Relaxed structures from a DFT study of interstitial Ni in Al4Sb3As (P-43m)

They can include metastable forms and reference structures, such as a clean host or a free molecule. Learned potentials proposed many of the starting structures, and made any amorphous part.

A periodic cell (Al24As6NiSb18), relaxed in r2SCAN+rVV10 with forces of up to 0.17 eV/Å left:
49
Lattice="-6.0351 -6.0351 6.0351 -6.0351 6.0351 6.0351 -6.0351 0 -12.0703" pbc="T T T"
As -6.043 -0.016 -12.031
Al -10.601 -1.404 -7.46
Al -7.497 1.45 -7.455
Al -10.636 4.586 -7.46
Sb -9.087 -3.032 -6.017
As -12.087 -0.01 -6.008
As -6.064 -0.014 -6.019
Sb -9.073 3.014 -6.009
Al -13.538 -1.453 -4.56
Al -7.496 -1.47 -4.586
Al -10.645 1.447 -4.565
Al -4.642 1.431 -4.553
Al -13.521 4.561 -4.573
Al -10.638 -4.601 -4.549
Sb -12.082 -3.017 -2.987
Sb -6.034 -3.018 -3.017
Sb -9.039 0.011 -3.016
Sb -3.016 0.011 -3.011
Sb -12.085 3.008 -2.981
Sb -6.058 3.024 -2.974
Al -10.644 -1.393 -1.461
Al -4.589 -1.453 -1.435
Al -13.544 1.438 -1.424
Al -7.489 1.444 -1.407
Al -10.631 4.582 -1.418
Sb -9.157 -3.043 -0.007
As -12.097 -0.003 0.026
As -6.041 -0.02 0.013
Sb -9.076 3 0.029
Ni -6.932 -4.064 0.894
Al -7.445 -1.554 1.408
Al -13.538 -1.454 1.475
Al -10.628 1.419 1.471
Al -4.621 1.444 1.464
Al -7.506 4.563 1.48
Sb -9.004 -0.053 2.975
Sb -3.014 0.009 3.012
Sb -6.026 -3.044 3.116
Sb -15.09 0 3.06
Sb -6.052 3.006 3.053
Al -10.596 -1.424 4.575
Al -7.495 1.418 4.597
Al -13.511 1.472 4.603
Al -7.505 -4.608 4.653
Sb -9.051 3.007 6.039
Sb -9.085 -3.014 6.069
As -12.09 -0.057 6.059
Al -10.637 1.464 7.484
Sb -9.082 0.004 9.063

A periodic cell (Al24As6NiSb18, charge -1, atomic moments summing to 0.2 μB), relaxed in r2SCAN+rVV10 with forces of up to 0.11 eV/Å left:
49
Lattice="-6.0351 -6.0351 6.0351 -6.0351 6.0351 6.0351 -6.0351 0 -12.0703" pbc="T T T"
Sb -9.042 -0.007 -8.965
Al -7.484 1.483 -7.435
As -12.081 -6.003 -5.993
Sb -9.057 -3 -6.011
As -12.07 0.022 -6.029
As -6.055 0.002 -6.019
Sb -9.084 3.05 -6.017
Al -10.618 -4.573 -4.56
Al -7.471 -1.466 -4.558
Al -13.521 -1.383 -4.563
Al -4.61 1.448 -4.6
Al -10.624 1.455 -4.576
Sb -3.033 -0.015 -3.056
Sb -12.096 -3.008 -3.015
Sb -6.001 -2.987 -2.959
Sb -15.116 0.001 -2.964
Sb -9.076 -0.02 -3.014
Sb -12.085 3.016 -3.009
Sb -6.061 2.998 -3.016
Al -10.651 -1.453 -1.428
Al -4.535 -1.387 -1.365
Al -7.524 1.442 -1.448
Al -13.529 1.463 -1.418
Al -10.648 4.58 -1.427
Sb -9.069 -3.022 0.001
As -12.089 0.008 0.024
As -6.092 -0.002 0.004
Sb -9.079 3.006 0.006
Ni -2.336 0.618 0.632
Al -4.542 1.369 1.394
Al -7.483 4.556 1.448
Al -7.507 -1.454 1.453
Al -13.538 -1.442 1.467
Al -10.651 1.461 1.473
Sb -6.048 -3.026 3.012
Sb -9.082 -0.022 3.025
Sb -6.006 2.971 2.979
Sb -15.1 0.003 3.053
Al -7.521 -4.605 4.558
Al -10.663 -1.459 4.595
Al -4.627 -1.461 4.607
Al -7.482 1.423 4.567
Al -13.515 1.462 4.596
Al -4.661 4.587 4.6
Sb -9.025 -2.949 6.046
As -12.094 -0.015 6.047
Sb -9.061 2.962 6.041
Al -10.635 1.406 7.49
Al -7.528 4.555 7.484

A periodic cell (Al24As6NiSb18, charge -1, atomic moments summing to 0.2 μB), relaxed in r2SCAN+rVV10 with forces of up to 0.17 eV/Å left:
49
Lattice="-6.0351 -6.0351 6.0351 -6.0351 6.0351 6.0351 -6.0351 0 -12.0703" pbc="T T T"
Sb -9.004 -0.014 -9.032
Al -10.577 -1.468 -7.462
Al -7.468 1.468 -7.445
As -5.984 -0.026 -6.062
Sb -8.997 -3.016 -6.009
As -12.039 -0.006 -6.031
Sb -9.03 3.033 -6.004
Al -10.581 -4.583 -4.579
Al -13.469 -1.466 -4.576
Al -10.611 1.449 -4.585
Al -7.448 -1.436 -4.54
Al -4.568 1.433 -4.536
Ni -5.177 -0.845 -3.934
Sb -12.04 -3.04 -3.001
Sb -15.047 -0.005 -3.016
Sb -9.045 -0.002 -3.007
Sb -2.872 0.029 -3.02
Sb -12.061 3.005 -3.023
Al -4.614 -1.392 -1.544
Al -10.582 4.56 -1.453
Al -10.591 -1.462 -1.437
Al -16.627 -1.448 -1.439
Al -13.486 1.439 -1.432
Al -7.445 1.413 -1.434
Sb -9.044 -3.025 0.039
As -18.066 0.003 0.024
As -12.033 -0.023 -0.003
As -5.994 -0.007 0.01
Sb -9.021 3.008 0.018
Al -7.43 -1.461 1.445
Al -10.564 1.39 1.437
Al -7.411 4.576 1.434
Al -13.47 -1.437 1.47
Al -4.542 1.429 1.466
Sb -12.048 -3.011 3.05
Sb -5.98 -3.027 3.024
Sb -15.051 -0.004 3.032
Sb -8.98 -0.017 3.027
Sb -12.055 2.907 3.008
Sb -5.981 3 3.029
Al -10.589 -1.428 4.581
Al -7.44 1.465 4.611
Al -7.423 -4.535 4.658
Al -13.514 1.423 4.652
As -12.016 0.001 6.043
Sb -9.063 3.057 5.969
Sb -9.043 -3.001 6.061
Al -10.56 1.464 7.472
Al -7.468 4.565 7.463

A periodic cell (Al24As6NiSb18, charge -1, atomic moments summing to 0.2 μB), relaxed in r2SCAN+rVV10 with forces of up to 0.12 eV/Å left:
49
Lattice="-6.0351 -6.0351 6.0351 -6.0351 6.0351 6.0351 -6.0351 0 -12.0703" pbc="T T T"
Al -7.464 1.428 -7.512
Sb -9.005 -2.955 -6.017
As -6.015 0.025 -6.04
Sb -9.045 2.961 -6.036
Al -10.574 -4.662 -4.654
Al -13.498 -1.475 -4.598
Al -7.461 -1.381 -4.569
Al -10.622 1.41 -4.587
Al -4.572 1.462 -4.59
Sb -12.024 -3.057 -3.061
Sb -6.032 -2.996 -3.02
Sb -9.06 0.006 -2.974
Sb -3.023 -0.011 -3.028
Sb -12.062 3.02 -3.028
Al -13.538 1.44 -1.487
Al -16.572 -1.365 -1.363
Al -10.676 -1.441 -1.441
Al -4.592 -1.441 -1.435
Al -7.476 1.468 -1.426
Al -10.632 4.593 -1.448
Sb -9.061 -2.979 0.008
As -12.071 0.037 0.033
As -6.035 0.015 0.017
As -0.048 0.004 -0.006
Sb -9.038 3.046 0.012
Ni -14.437 0.564 0.573
Al -13.546 -1.483 1.44
Al -1.457 -1.453 1.445
Al -7.481 -1.437 1.461
Al -10.601 1.471 1.458
Al -4.6 1.468 1.467
Al -7.449 4.575 1.469
Sb -12.063 -3.015 3.02
Sb -6.038 -3.03 3.016
Sb -9.043 0.016 3.038
Sb -3.028 -0.016 3.015
Sb -15.049 0.008 3.08
Sb -5.974 3.064 3.074
Al -7.509 -4.585 4.575
Al -4.597 -1.457 4.594
Al -10.624 -1.444 4.595
Al -13.495 1.493 4.622
Al -7.457 1.472 4.586
Sb -9.062 -3.023 6.032
As -12.073 0.007 6.039
As -6.041 -0.011 6.036
Sb -9.053 3.017 6.028
Al -10.63 1.452 7.46
Sb -9.045 -0.003 9

A periodic cell (Al24As6NiSb18, charge +1, atomic moments summing to 0.7 μB), relaxed in r2SCAN+rVV10 with forces of up to 0.16 eV/Å left:
49
Lattice="-6.0351 -6.0351 6.0351 -6.0351 6.0351 6.0351 -6.0351 0 -12.0703" pbc="T T T"
Al -7.486 1.429 -7.493
Sb -9.078 2.993 -6.065
Sb -9.034 -2.94 -6.033
As -12.062 -0.021 -6.034
As -6.037 0.026 -6.026
Al -10.606 -4.626 -4.692
Al -7.457 -1.409 -4.55
Al -10.622 1.43 -4.594
Al -4.598 1.475 -4.584
Sb -12.045 -3.079 -3.048
Sb -6.028 -3.002 -3.002
Sb -9.059 0.018 -2.999
Sb -3.035 0.01 -3.025
Sb -12.085 3.001 -3.03
Al -10.641 -1.468 -1.488
Al -13.54 1.427 -1.475
Al -4.582 -1.431 -1.434
Al -7.483 1.454 -1.426
Al -10.686 4.564 -1.43
Sb -9.07 -2.992 0.009
As -12.035 0.023 0.048
As -6.031 0.012 0.005
Sb -9.045 3.053 -0.007
Ni -14.199 0.816 0.867
Al -13.507 -1.515 1.385
Al -7.468 -1.433 1.442
Al -4.591 1.454 1.45
Al -10.584 1.49 1.482
Al -7.48 4.603 1.461
Sb -6.052 -3.057 2.992
Sb -12.08 -2.992 3.047
Sb -9.034 0.002 3.021
Sb -3.017 -0.012 3.009
Sb -6.04 3.017 3.015
Sb -15.055 0.017 3.1
Al -4.639 -1.45 4.522
Al -7.504 -4.591 4.584
Al -10.616 -1.421 4.596
Al -7.466 1.447 4.596
Al -13.459 1.485 4.652
Sb -9.064 -3.019 6.025
Sb -9.049 3.014 6.025
As -6.061 6.016 6.008
As -12.054 0.001 6.061
Al -7.461 -1.484 7.462
Al -10.595 1.44 7.475
Al -7.493 4.578 7.472
Sb -9.044 -0.034 9.032
Al -10.628 -1.445 10.612

A periodic cell (Al24As6NiSb18, charge +1, atomic moments summing to 0.8 μB), relaxed in r2SCAN+rVV10 with forces of up to 0.16 eV/Å left:
49
Lattice="-6.0351 -6.0351 6.0351 -6.0351 6.0351 6.0351 -6.0351 0 -12.0703" pbc="T T T"
Sb -9.071 -0.009 -9.01
Al -7.467 1.46 -7.495
Sb -8.995 -3.004 -6.03
As -12.069 -0.003 -6.02
As -6.031 0.021 -6.042
Sb -9.026 3.056 -6.04
Al -10.654 -4.64 -4.649
Al -13.501 -1.451 -4.563
Al -7.44 -1.428 -4.556
Al -10.588 1.442 -4.612
Al -4.559 1.437 -4.597
Sb -12.018 3.059 -3.086
Sb -12.034 -3.044 -3.04
Sb -6.003 -2.994 -3.001
Sb -15.086 0.008 -2.988
Sb -9.043 0.013 -3.013
Sb -3.021 -0.003 -3.012
Sb -5.96 2.98 -2.969
Al -10.62 -1.456 -1.464
Al -13.448 1.516 -1.531
Al -10.637 4.604 -1.454
Al -16.68 -1.415 -1.416
Al -4.581 -1.425 -1.42
Al -7.478 1.45 -1.427
Sb -9.05 -3.001 0.008
As -12.07 0.025 0.008
As -6.033 0.013 0.025
As -0.075 0 -0.011
Sb -9.042 3.05 -0.014
Ni -14.564 0.427 0.438
Al -13.423 -1.523 1.512
Al -7.479 -1.434 1.46
Al -1.495 -1.44 1.455
Al -10.604 1.483 1.456
Al -4.594 1.454 1.481
Al -7.474 4.598 1.464
Sb -6.06 -3.032 3.025
Sb -15.018 0.006 3.03
Sb -9.042 0.02 3.021
Sb -6.031 3.032 3.039
Al -7.532 -4.563 4.59
Al -4.633 -1.472 4.59
Al -10.601 -1.411 4.613
Al -13.478 1.494 4.607
Al -7.477 1.462 4.601
Sb -9.067 3.011 6.05
Sb -9.066 -2.998 6.071
As -12.07 0.011 6.05
Al -10.632 1.453 7.498

A periodic cell (Al48As12NiSb36, charge +2, atomic moments summing to 1.5 μB), relaxed in r2SCAN+rVV10:
97
Lattice="6.0351 12.0703 6.0351 6.0351 6.0351 -12.0703 -6.0351 12.0703 -6.0351" pbc="T T T"
Al 1.397 19.502 -16.705
Sb 0.006 15.096 -15.087
Al 4.564 13.529 -13.538
Al 1.423 16.667 -13.496
Sb 3.011 15.097 -12.073
As -0.02 18.086 -12.051
Sb 3.022 21.12 -12.106
Al 4.589 10.638 -10.651
Al 1.441 13.509 -10.628
Al -1.473 16.627 -10.614
Al 4.587 16.637 -10.61
Al 1.429 19.528 -10.632
Al 4.614 22.71 -10.625
Sb 6.065 9.046 -9.055
Sb 3.024 12.061 -9.058
Sb 3.03 18.115 -9.059
Sb 0.016 21.13 -9.061
Sb 6.031 21.117 -9.053
Sb 3.022 24.132 -9.06
Sb -0.006 15.077 -9.043
Sb 6.047 15.073 -9.043
Al 4.59 7.449 -7.467
Al 1.455 10.591 -7.508
Al -1.433 13.485 -7.478
Al 4.57 13.522 -7.485
Al 1.459 16.649 -7.5
Al 7.484 16.659 -7.481
Al 4.589 19.556 -7.472
Al 1.457 22.693 -7.476
Al 7.48 22.694 -7.479
Al 4.596 25.584 -7.486
Al 7.436 10.659 -7.44
As 0.02 12.05 -6.054
As 0.028 18.125 -6.061
Sb 3.025 9.042 -6.041
Sb -3.016 9.06 -6.028
As 6.009 12.088 -6.009
Sb -3.02 15.08 -6.001
Sb 3.012 15.095 -6.022
Sb 9.047 15.071 -6.049
As 6.035 18.099 -6.035
Sb 3.021 21.128 -6.029
Sb 9.051 21.115 -6.032
As 6.032 24.136 -6.035
Al 1.441 7.474 -4.591
Al -1.425 10.632 -4.612
Al 4.571 10.613 -4.578
Al 1.442 13.493 -4.609
Al 7.492 13.524 -4.573
Al 10.61 16.635 -4.586
Al -1.403 16.695 -4.633
Al 4.595 16.657 -4.579
Al 7.477 19.549 -4.588
Al 1.463 19.56 -4.578
Al 4.588 22.698 -4.581
Sb 3.012 6.025 -3.009
Sb -0.005 9.061 -3.021
Sb -3.017 12.106 -3.018
Sb 3.012 12.079 -3.007
Ni -3.011 15.079 -3.026
Sb -0.032 15.083 -3.015
Sb 6.042 15.091 -3.015
Sb -3.015 18.064 -3.015
Sb 3.012 18.097 -3.015
Sb 9.057 18.104 -3.03
Sb -0.012 21.107 -3.023
Sb 6.02 21.108 -3.025
Sb 3.005 24.139 -3.012
Al 4.588 7.487 -1.468
Al 1.449 22.671 -1.458
Al 1.418 4.602 -1.443
Al 1.462 10.602 -1.45
Al -1.399 13.467 -1.401
Al 4.599 13.52 -1.447
Al 1.448 16.675 -1.423
Al 7.488 16.662 -1.446
Al -1.424 19.54 -1.425
Al 4.584 19.548 -1.438
As -0.018 6.049 -0.017
Sb 3.029 9.037 0.01
As 0.029 12.04 0.028
As 6.036 12.064 -0.001
Sb 3.017 15.08 -0.005
Sb 9.046 15.073 -0.014
As 0.017 18.115 0.016
As 6.035 18.101 -0.001
Al 1.428 7.467 1.426
Al 4.59 10.623 1.448
Al 7.483 13.513 1.443
Al 4.59 16.658 1.445
Al 1.463 13.525 1.463
Al 1.466 19.564 1.466
Sb 3.018 12.061 3.016
Sb 6.038 15.08 3.016
Sb 3.015 18.091 3.015
Al 4.573 13.525 4.574
As 6.006 12.038 6.007

A periodic cell (Al48As12NiSb36), relaxed in r2SCAN+rVV10:
97
Lattice="6.0351 12.0703 6.0351 6.0351 6.0351 -12.0703 -6.0351 12.0703 -6.0351" pbc="T T T"
Sb 3.047 18.085 -15
Al 1.405 16.632 -13.512
Al 4.614 19.568 -13.476
Sb 3.028 9.052 -12.062
As 0.013 12.077 -12.07
As 6.029 12.073 -12.068
Sb -3.012 15.091 -12.067
Sb 3.019 15.096 -12.076
As -0.01 18.107 -12.066
Sb 3.017 21.132 -12.055
Al 4.61 10.606 -10.61
Al 1.464 13.518 -10.617
Al -1.447 16.655 -10.61
Al 4.59 16.66 -10.625
Al 1.452 19.547 -10.623
Al 4.591 22.695 -10.614
Sb 3.028 6.045 -9.055
Sb 6.093 9.014 -9.09
Sb 6.027 15.078 -9.058
Sb 3.024 18.105 -9.052
Sb 6.027 27.146 -9.068
Sb 3.022 12.055 -9.05
Sb 9.055 12.084 -9.044
Sb 0.006 15.083 -9.048
Sb 6.045 21.129 -9.047
Sb 3.017 24.139 -9.047
Al 4.606 7.498 -7.498
Al 1.429 10.612 -7.493
Al 7.488 10.611 -7.494
Al -1.464 13.514 -7.505
Al 4.587 13.508 -7.481
Al 1.453 16.659 -7.481
Al 7.478 16.65 -7.49
Al 10.622 19.546 -7.478
Al 4.594 19.555 -7.483
Al 1.44 22.686 -7.492
Al 7.495 22.693 -7.475
Al 4.588 25.587 -7.478
Sb -2.986 15.172 -6.052
As 0.012 6.033 -6.033
Sb 3.019 9.058 -6.047
As 0.032 12.094 -6.013
As 6.046 12.064 -6.041
Sb 3.034 15.098 -6.038
Sb 9.05 15.089 -6.039
As 0.023 18.125 -6.037
As 6.044 18.106 -6.038
Sb 3.02 21.129 -6.045
Ni -2.133 12.871 -5.223
Al 1.46 7.487 -4.588
Al -1.467 10.601 -4.594
Al 4.587 10.626 -4.598
Al -4.511 13.473 -4.631
Al 1.475 13.538 -4.572
Al 7.487 13.516 -4.588
Al -1.419 16.701 -4.575
Al 4.601 16.661 -4.587
Al 10.619 16.66 -4.594
Al 1.462 19.566 -4.583
Al 7.487 19.556 -4.588
Al 4.593 22.696 -4.603
Sb -3.011 6.035 -3.015
Sb 3.017 6.032 -3.009
Sb 6.027 9.047 -3.031
Sb 0.006 9.061 -3.027
Sb 3.028 12.069 -3.013
Sb -0.006 15.087 -3.02
Sb 6.045 15.091 -3.015
Sb 3.021 18.099 -3.019
Sb 0.013 21.132 -3.013
Sb 6.024 21.12 -3.022
Sb 3.015 24.132 -3.038
Al 1.408 4.59 -1.472
Al -1.444 7.495 -1.452
Al 1.444 16.656 -1.451
Al 4.589 7.485 -1.445
Al 1.45 10.626 -1.448
Al 4.593 13.52 -1.448
Al 7.496 16.662 -1.45
Al 4.591 19.539 -1.448
Al -1.439 19.562 -1.446
Al 1.461 22.7 -1.439
Sb 3.02 9.056 -0.001
As 0.023 12.071 0.019
As 6.036 12.066 -0.006
Sb 3.021 15.092 -0.004
As -0.001 18.1 -0.001
Sb 3.013 21.1 -0.008
As 0.001 24.136 -0.001
Al 1.452 7.483 1.444
Al 4.594 10.62 1.448
Al 7.486 13.511 1.435
Al 4.59 16.661 1.443
Al 1.45 19.538 1.443
Al 1.463 13.524 1.459
Sb 3.022 12.063 3.021
Sb 6.027 15.073 3.005

A periodic cell (Al48As12NiSb36, charge +1, atomic moments summing to 0.9 μB), relaxed in r2SCAN+rVV10:
97
Lattice="6.0351 12.0703 6.0351 6.0351 6.0351 -12.0703 -6.0351 12.0703 -6.0351" pbc="T T T"
Al 1.396 19.549 -16.657
Sb 0.005 15.097 -15.086
Al 4.568 13.528 -13.53
Al 1.43 16.679 -13.509
As 6.013 12.078 -12.075
Sb 3.008 15.102 -12.076
As -0.023 18.099 -12.065
Sb 3.022 21.12 -12.111
Al 4.56 10.638 -10.641
Al 1.434 13.525 -10.627
Al -1.468 16.644 -10.618
Al 4.591 16.646 -10.619
Al 1.437 19.535 -10.639
Al 4.605 22.706 -10.636
Sb 5.996 9.053 -9.057
Sb 3.009 12.081 -9.057
Sb 6.051 15.077 -9.054
Sb 3.025 18.11 -9.061
Sb 0.017 21.12 -9.058
Sb 6.025 21.119 -9.06
Sb 3.022 24.132 -9.061
Sb 9.049 24.131 -9.053
Sb -3.025 12.071 -9.044
Sb -0.015 15.087 -9.042
Al 4.562 7.462 -7.476
Al 1.452 10.61 -7.498
Al 7.437 10.618 -7.487
Al -1.44 13.498 -7.468
Al 4.589 13.517 -7.491
Al 1.456 16.652 -7.491
Al 7.488 16.655 -7.484
Al 4.587 19.553 -7.477
Al 10.614 19.558 -7.488
Al 1.456 22.691 -7.479
Al 7.471 22.694 -7.485
Al 4.591 25.587 -7.488
As -0.001 6.035 -6.033
Sb 3.013 9.049 -6.033
Sb -3.016 9.064 -6.026
As 0.02 12.065 -6.039
As 6.031 12.071 -6.028
Sb -3.021 15.086 -5.995
Sb 3.028 15.09 -6.037
Sb 9.056 15.074 -6.048
As 0.014 18.107 -6.043
As 6.036 18.098 -6.038
As 12.057 18.096 -6.043
Sb 3.019 21.123 -6.03
Sb 9.039 21.119 -6.041
As 6.03 24.141 -6.035
Al 1.436 7.484 -4.583
Al -1.437 10.645 -4.599
Al 4.588 10.61 -4.585
Al 1.472 13.499 -4.599
Al 7.491 13.519 -4.585
Al 10.616 16.647 -4.588
Al -1.397 16.654 -4.588
Al 4.594 16.657 -4.583
Al 7.477 19.549 -4.589
Al 1.455 19.555 -4.578
Al 4.586 22.697 -4.582
Sb 0.009 3.014 -3.011
Sb 3.009 6.031 -3.009
Sb -0.012 9.066 -3.019
Sb -3.017 12.115 -3.016
Sb 3.028 12.061 -3.011
Ni -3.004 15.081 -3.026
Sb 0.04 15.086 -3.015
Sb 6.037 15.083 -3.019
Sb -3.013 18.057 -3.017
Sb 3.028 18.111 -3.016
Sb 9.043 18.094 -3.027
Sb -0.008 21.112 -3.017
Sb 6.03 21.117 -3.022
Al 4.591 7.481 -1.455
Al 1.428 4.601 -1.433
Al 1.456 10.61 -1.449
Al -1.395 13.511 -1.446
Al 4.595 13.515 -1.446
Al 1.475 16.673 -1.431
Al 7.477 16.656 -1.447
Al -1.433 19.531 -1.439
Al 4.589 19.559 -1.439
Al 1.444 22.683 -1.448
Sb 3.023 9.039 0.007
As 0.015 12.058 0.01
As 6.037 12.062 0.001
Sb 3.03 15.084 0.006
Sb 9.046 15.079 -0.01
As 0.021 18.11 0.004
Al 1.44 7.459 1.437
Al 4.589 10.619 1.449
Al 7.483 13.514 1.446
Al 1.457 13.523 1.454
Al 4.596 16.659 1.453
Al 1.459 19.563 1.461
Sb 3.019 12.066 3.016

A periodic cell (Al24As6NiSb18), relaxed in r2SCAN+rVV10:
49
Lattice="-6.0351 -6.0351 6.0351 -6.0351 6.0351 6.0351 -6.0351 0 -12.0703" pbc="T T T"
Al -7.495 -1.442 -10.608
Sb -9.058 0.013 -9.035
Al -10.625 -1.449 -7.477
Al -10.621 4.588 -7.479
Al -7.506 1.467 -7.442
Sb -9.053 -3.022 -5.984
As -12.07 0.007 -6.023
As -6.018 0.012 -6.05
Sb -9.057 3.057 -5.992
Al -10.668 -4.586 -4.589
Al -7.471 -1.415 -4.594
Al -10.65 1.481 -4.576
Al -4.631 1.472 -4.559
Sb -12.12 -3.028 -3.029
Sb -6.084 -3.031 -3.017
Sb -15.085 0.037 -2.975
Sb -9.029 0.046 -3.038
Sb -3.037 0.016 -3.013
Sb -12.104 3.026 -2.983
Al -10.5 -1.56 -1.565
Al -10.606 4.587 -1.457
Al -4.585 -1.455 -1.445
Al -13.474 1.416 -1.365
Al -7.491 1.48 -1.418
As -11.928 -0.136 -0.13
As -6.042 0.002 -0.001
Sb -9.085 3.022 0.036
Sb -9.037 -3.027 0.056
Ni -13.263 1.22 1.161
Al -13.481 -1.357 1.41
Al -10.702 1.414 1.41
Al -7.489 -1.413 1.475
Al -4.603 1.451 1.455
Al -7.498 4.595 1.458
Sb -12.113 -2.97 3.027
Sb -6.055 -3.015 3.035
Sb -9.084 0.037 3.017
Sb -15.08 0.063 3.011
Sb -6.048 3.024 3.026
Al -7.499 -4.585 4.61
Al -10.619 -1.444 4.593
Al -13.515 1.444 4.641
Al -7.488 1.45 4.597
As -6.049 6.022 6.034
Sb -9.06 -3.007 6.057
As -12.062 -0.009 6.055
Sb -9.061 3.013 6.051
Al -7.506 -1.41 7.497
Al -10.632 1.453 7.505

A periodic cell (Al24As6NiSb18), relaxed in r2SCAN+rVV10:
49
Lattice="-6.0351 -6.0351 6.0351 -6.0351 6.0351 6.0351 -6.0351 0 -12.0703" pbc="T T T"
Sb -9.019 0.016 -9.073
Al -7.477 1.456 -7.468
Sb -9.139 -3.038 -6.057
As -6.03 -0.002 -6.037
Sb -9.054 3.018 -6.031
Al -10.652 -4.606 -4.572
Al -7.44 -1.524 -4.635
Al -10.607 1.43 -4.593
Al -4.596 1.458 -4.596
Sb -9.006 -0.039 -3.064
Sb -12.077 -3.006 -3.007
Sb -15.084 0.003 -3.005
Sb -3.003 0.008 -3.047
Sb -12.06 3.014 -3.04
Sb -6.033 3.018 -3.014
Al -10.6 -1.417 -1.472
Al -4.557 -1.406 -1.452
Al -7.476 1.43 -1.458
Al -13.512 1.47 -1.465
Al -16.657 -1.442 -1.435
Al -10.63 4.572 -1.438
Sb -9.065 -2.999 0.005
As -12.083 -0.026 0.018
As -6.031 -0.002 0.002
As -0.021 -0.002 -0.001
Sb -9.033 3.014 -0.009
Ni -12.886 2.136 0.803
Al -10.603 1.466 1.441
Al -7.461 4.573 1.44
Al -13.535 -1.458 1.466
Al -7.482 -1.448 1.454
Al -4.588 1.454 1.45
Sb -6.027 -3.006 3.029
Sb -15.097 -0.002 3.028
Sb -9.064 -0.005 3.017
Sb -6.032 3.016 3.033
Sb -12.05 2.99 3.098
Al -7.484 -4.579 4.585
Al -10.622 -1.447 4.591
Al -4.585 -1.392 4.561
Al -13.535 1.428 4.623
Al -7.494 1.446 4.587
Sb -9.054 -3.018 6.037
As -6.043 0.003 6.036
Sb -9.07 3.01 6.031
As -12.062 -0.002 6.051
Al -7.492 -1.448 7.486
Al -10.623 1.451 7.495
Al -7.482 4.568 7.462

A periodic cell (Al24As6NiSb18, charge +2, net moment 2 μB), relaxed in HSE06:
49
Lattice="-6.0351 -6.0351 6.0351 -6.0351 6.0351 6.0351 -6.0351 0 -12.0703" pbc="T T T"
Sb -9.043 -0.011 -9.034
Al -7.498 1.444 -7.464
As -6.016 0.018 -6.055
Sb -9.075 -3.024 -5.996
Sb -9.054 3.02 -6.012
Al -10.697 -4.645 -4.637
Al -7.443 -1.413 -4.627
Al -10.648 1.436 -4.604
Al -4.594 1.448 -4.584
Sb -12.046 -3.02 -3.014
Ni -9.045 -3.031 -3.027
Sb -6.057 -3.02 -3.016
Sb -15.077 -0.004 -2.995
Sb -9.053 -0.032 -3.015
Sb -3.025 -0.004 -3.037
Sb -12.067 3.021 -3.019
Sb -6.036 3.019 -3.012
Al -10.66 -1.414 -1.403
Al -4.589 -1.418 -1.434
Al -13.507 1.447 -1.447
Al -7.455 1.435 -1.427
Al -10.628 4.583 -1.447
Sb -9.027 -3.022 -0.036
As -12.088 0.017 0.024
As -6.01 0.018 0.014
Sb -9.049 3.02 -0.019
Al -7.446 -1.42 1.446
Al -10.605 1.444 1.433
Al -13.509 -1.453 1.451
Al -4.567 1.46 1.477
Al -7.484 4.568 1.456
Sb -6.034 -3.025 3.02
Sb -15.086 0.047 3.019
Sb -9.06 -0.01 3.004
Sb -6.034 3.016 3.02
Al -7.505 -4.58 4.576
Al -10.592 -1.471 4.591
Al -4.622 -1.419 4.595
Al -13.441 1.39 4.643
Al -7.501 1.461 4.563
Al -4.582 4.568 4.582
As -6.059 0.019 6.026
Sb -9.07 3.013 6.016
As -6.077 5.995 6.002
Sb -9.034 -3.022 6.059
As -12.025 -0.04 6.072
Al -7.478 -1.42 7.474
Al -10.597 1.456 7.5
Al -7.51 4.565 7.484

A periodic cell (Al24As6NiSb18, charge +1, net moment 1 μB), relaxed in HSE06:
49
Lattice="-6.0351 -6.0351 6.0351 -6.0351 6.0351 6.0351 -6.0351 0 -12.0703" pbc="T T T"
Sb -9.06 -0.016 -9.037
Al -7.516 1.436 -7.461
Al -10.625 4.58 -7.479
Sb -9.065 -3.021 -5.993
As -6.032 0.002 -6.042
Sb -9.067 3.019 -6.014
Al -10.677 -4.605 -4.583
Al -7.446 -1.446 -4.579
Al -10.643 1.44 -4.586
Al -4.588 1.446 -4.597
Sb -12.112 -3.021 -3.01
Ni -9.043 -3.028 -3.024
Sb -15.093 0.008 -2.995
Sb -9.052 -0.017 -3.016
Sb -3.01 0.008 -3.036
Sb -12.072 3.018 -3.005
Al -10.656 -1.446 -1.451
Al -4.562 -1.426 -1.442
Al -13.515 1.446 -1.433
Al -7.459 1.438 -1.445
Al -10.622 4.584 -1.442
Sb -9.037 -3.02 -0.039
As -12.071 0.002 0.011
As -6.014 0.008 0.002
As -0.025 -0.013 -0.005
Sb -9.036 3.018 -0.017
Al -13.515 -1.452 1.447
Al -7.458 -1.439 1.434
Al -10.587 1.436 1.429
Al -7.479 4.58 1.448
Al -4.577 1.454 1.47
Sb -12.066 -3.018 3.01
Sb -6.034 -3.019 3.02
Sb -15.086 0.021 3.019
Sb -9.043 -0.015 3.005
Sb -12.027 3.013 3.015
Sb -6.034 3.021 3.02
Al -7.494 -4.576 4.582
Al -10.605 -1.462 4.581
Al -4.61 -1.438 4.606
Al -13.46 1.429 4.589
Al -7.49 1.454 4.571
Sb -9.052 -3.021 6.048
As -12.043 -0.014 6.045
As -6.054 0.008 6.038
Sb -9.051 3.015 6.027
Al -7.506 -1.426 7.482
Al -10.609 1.459 7.492
Al -7.497 4.573 7.494
